Simulation summary

MgHgTe2 in I-42d, temperature: 900, bands: hse06, carriers: electrons, doping: 19 by perturbation theory (r2SCAN) → ε$_{∞}$ used in AMSET 7.7
ordered Mg$_{0.75}$Zn$_{0.25}$Te in I$\bar{4}$2m, temperature: 600, bands: hse06, carriers: electrons, doping: 19 by perturbation theory (r2SCAN) → ε$_{∞}$ used in AMSET 5.5
K$_{4}$U$_{5}$O$_{15}$(TeO$_{3}$)$_{2}$ in P$\bar{1}$ by perturbation theory (r2SCAN) → ε$_{∞}$ used in AMSET 3.7
BaCaSn in Pnma by perturbation theory (r2SCAN) → ε$_{∞}$ used in AMSET 14.2
Ag2ZnIn2S5 in C2221, temperature: 900, bands: hse06, carriers: holes, doping: 19 by perturbation theory (r2SCAN) → ε$_{∞}$ used in AMSET 6.4
Sc2GeI2 in R-3m by perturbation theory (r2SCAN) → ε$_{∞}$ used in AMSET 11.9
Zn3TeSe2 in Cc by perturbation theory (r2SCAN) → ε$_{∞}$ used in AMSET 7.0
chalcopyrite zinc silicon diarsenide by perturbation theory (r2SCAN) → ε$_{∞}$ used in AMSET 11.0
Cu$_{2}$InAlTeS$_{3}$ in P1 by perturbation theory (r2SCAN) → ε$_{∞}$ used in AMSET 7.9
Ba$_{3}$ThTe$_{7}$ in Imm2 by perturbation theory (r2SCAN) → ε$_{∞}$ used in AMSET 8.2
CaBi2O4 in C2/m by perturbation theory (r2SCAN) → ε$_{∞}$ used in AMSET 4.7
Ca3SnSe4 in R-3m, temperature: 600, bands: hse06, carriers: holes, doping: 19 by perturbation theory (r2SCAN) → ε$_{∞}$ used in AMSET 6.8
CdSe (cadmium(II) selenide) in P3$_{2}$21 by perturbation theory (r2SCAN) → ε$_{∞}$ used in AMSET 8.7
KNaTe in Pnma by perturbation theory (r2SCAN) → ε$_{∞}$ used in AMSET 4.0
Cu$_{2}$BeSnTe$_{4}$ in I$\bar{4}$ by perturbation theory (r2SCAN) → ε$_{∞}$ used in AMSET 13.4
Cu$_{2}$MgBr$_{4}$ in I$\bar{4}$2m by perturbation theory (r2SCAN) → ε$_{∞}$ used in AMSET 3.8
ordered MoSe$_{0.5}$S$_{1.5}$ in P3m1 by perturbation theory (r2SCAN) → ε$_{∞}$ used in AMSET 12.1
ZnInAsS in R3m, temperature: 600, bands: hse06, carriers: holes, doping: 19 by perturbation theory (r2SCAN) → ε$_{∞}$ used in AMSET 8.4
La$_{3}$InTe$_{6}$ in Cmc2$_{1}$ by perturbation theory (r2SCAN) → ε$_{∞}$ used in AMSET 8.5
Cu$_{2}$MgSiSe$_{2}$S$_{2}$ in Pmn2$_{1}$, temperature: 600, bands: hse06, carriers: holes, doping: 19 by perturbation theory (r2SCAN) → ε$_{∞}$ used in AMSET 6.5
NaInS$_{2}$ in R$\bar{3}$m by perturbation theory (r2SCAN) → ε$_{∞}$ used in AMSET 5.3
AgScSe$_{2}$ in P$\bar{3}$m1 by perturbation theory (r2SCAN) → ε$_{∞}$ used in AMSET 10.2
rock-salt strontium monotelluride by perturbation theory (r2SCAN) → ε$_{∞}$ used in AMSET 5.4
Al2TeS2 in I41md by perturbation theory (r2SCAN) → ε$_{∞}$ used in AMSET 5.2
AgZnGaS$_{3}$ in C222, temperature: 300, bands: hse06, carriers: holes, doping: 19 by perturbation theory (r2SCAN) → ε$_{∞}$ used in AMSET 6.1
Ca2ZnP2 in Cmc21 by perturbation theory (r2SCAN) → ε$_{∞}$ used in AMSET 8.4
BIBO (BIBO) by perturbation theory (r2SCAN) → ε$_{∞}$ used in AMSET 3.3
Na2ZnPtO4 in P2/c, temperature: 600, bands: hse06, carriers: holes, doping: 19 by perturbation theory (r2SCAN) → ε$_{∞}$ used in AMSET 4.5
Ba$_{3}$GaN$_{3}$ in P6$_{3}$/m by perturbation theory (r2SCAN) → ε$_{∞}$ used in AMSET 6.8
In$_{4}$S$_{3}$ in Pnnm by perturbation theory (r2SCAN) → ε$_{∞}$ used in AMSET 10.5
ScNbO$_{2}$(SeO$_{3}$)$_{2}$ in P2$_{1}$/c by perturbation theory (r2SCAN) → ε$_{∞}$ used in AMSET 3.5
CuIn5Se4S4 in P-42m by perturbation theory (r2SCAN) → ε$_{∞}$ used in AMSET 7.4